Ge4SeS3 [P-1], Sb on Ge's site, an ordered alloy, on the 2i site with 3 S neighbours at a mean 2.44 Å by r2SCAN+rVV10 -> Bader charge on Sb for defect charge state q = +1 1.23 e, Bader charge on Sb for defect charge state q = -1 0.71 e